* amorphous SiO2 with 4.1 OH per nm², reaction Ru(chd)(CO)3 → Ru(chd)(CO)2* + CO (Ru(chd)(CO)3 = tricarbonyl(1,3-cyclohexadiene)ruthenium), 1.45 nm² cell, gas at 10 Pa: transition-state theory on rev-vdW-DF2//r2SCAN+rVV10 (remark: not checked against measurements; one patch of a glass that a learned potential made; the slab has a lower form; with estimated vibrations) −k$_{B}$ d ln k$_{des}$/d(1/T) of the gaseous product at 250 °C 0.08 eV, log10 of the desorption rate constant of the gaseous product in s⁻¹ at 250 °C 12.7
* amorphous Al2O3 with 7.2 OH per nm², reaction O-H* + HfCl4 → O-HfCl3* + HCl, 1.11 nm² cell, gas at 10 Pa: transition-state theory on HSE06-D3(BJ)//r2SCAN+rVV10 (remark: not checked against measurements; one patch of a glass that a learned potential made; other bonds change too; the slab has a lower form) −k$_{B}$ d ln k$_{des}$/d(1/T) of the gaseous product at 250 °C 0.21 eV, log10 of the desorption rate constant of the gaseous product in s⁻¹ at 250 °C 12.5
* non-crystalline Si$_{3}$N$_{4}$ with 4.3 surface NH$_{2}$ and 4.3 surface NH per square nanometer, reaction Mo(cht)(CO)3 → Mo(cht)(CO)2* + CO (Mo(cht)(CO)3 = tricarbonyl(cycloheptatriene)molybdenum), 1.16 nm² cell, gas at 10 Pa: transition-state theory on r2SCAN+rVV10 (remark: not checked against measurements; its edge-sharing tetrahedra may be unusually reactive; one patch of a glass that a learned potential made; the slab has a lower form) −k$_{B}$ d ln k$_{des}$/d(1/T) of the gaseous product at 250 °C 0.09 eV, log10 of the prefactor of desorption of the gaseous product in s⁻¹ at 250 °C 13.6, log10 of the desorption rate constant of the gaseous product in s⁻¹ at 250 °C 12.8
* m-HfO$_{2}$($\bar{1}$11) with surface hydroxyls present as bridging OH (2.3 nm⁻²) and terminal OH (2.3 nm⁻²), reaction O-H* + MoO2Cl2 → O-MoO2Cl* + HCl, 1.31 nm² cell, gas at 10 Pa: transition-state theory on HSE06-D3(BJ)//r2SCAN+rVV10 (remark: not checked against measurements; with estimated vibrations) −k$_{B}$ d ln k$_{des}$/d(1/T) of the gaseous product at 250 °C 0.38 eV, log10 of the desorption rate constant of the gaseous product in s⁻¹ at 250 °C 11.4